When the (1 0 0) LaCu2GaSn surface in P4/nmm (thickness t = 8.7 Å) is calculated with HSE06, the density of states N(E) averaged over approximately EF ± 0.2 eV is 0.528 states/eV per atom. We ran optB86b-vdW on the (100) surface of TaMoSi in Pnma (10.2 Å film) and found that its density of states N(E) averaged over approximately EF ± 0.2 eV is 0.744 states/eV per atom.